First-principles data

formula & case & method & remark & difference in vacuum energy level, positively poled face minus negatively poled face [eV] \\
\hline
a free-standing (101) film of 8 cation layers cut from polar orthorhombic (Pca21) ZrO2 & polar axis c, with 1 × (O added as a peroxide) on each face per 37 Å² cell & r2SCAN+rVV10 & not checked against measurements; it may have no barrier to the lower form; only metastable & -2.87 \\
a free-standing (011) film of 5 cation layers cut from polar orthorhombic (Pmn21) HfO2 & indexed on a 3.4 × 5.1 × 3.8 Å cell, at +1.5% biaxial strain, bare & r2SCAN on r2SCAN+rVV10 geometries & not checked against measurements; it may have no barrier to the lower form; only metastable & 0.00 \\
Pca2_1 Hf0.5Zr0.5O2 (101) slab in vacuum (8 cation layers) & c as polar axis, alternating Hf and Zr planes, at +1.5% biaxial strain, positive face terminated by 1 OH⁻ and negative face by 1 H⁺ per cell of 38 Å² & PBEsol on r2SCAN+rVV10 geometries & not checked against measurements; sensitive to the arrangement of H & 1.34 \\
(0001) slab in vacuum with 6 cation layers cleaved from bulk wurtzite GaN (space group P6_3mc) & 2×2 supercell, 4 Cl⁻ adsorbed on the positive surface and as many H⁺ on the negative surface per 35 Å² cell & PBEsol on r2SCAN+rVV10 geometries & not checked against measurements; the relaxation didn't fully converge; unsure, as the film's gap is nearly or fully closed in r2SCAN+rVV10; sensitive to the arrangement of H & 4.59 \\
(0001) slab in vacuum with 2 cation layers cleaved from bulk wurtzite AlN (space group P6_3mc) & 2×2 surface unit cell (33 Å²) with 3 each of OH⁻ and H⁺ adsorbed on the positive and negative sides, respectively & r2SCAN+rVV10 & not checked against measurements; it may have no barrier to the lower form; sensitive to the arrangement of H; only metastable & 2.13 \\